Simulation summary

Formula, Case, Theory, Remark, Surface-normal component of the infrared intensity per cell [km/mol]
a-SiO₂ with 4.1 surface OH sites per nm², "band of the antisymmetric Mo-Cl stretch of Cl bonded to Mo (one mode per cell) at the reacting site before the step O-H* + (O)2MoCl3* → (O)3MoCl2* + HCl (earlier: MoCl5 binds at O-H and loses Cl as HCl, then the grafted group loses Cl as HCl to another O-H), computational cell 1.5 nm² in area", r²SCAN+rVV10, "not checked against measurements; one small patch, and a learned potential made the glass; noisy force constants; less sure, as it couples to atoms that were held", 4.5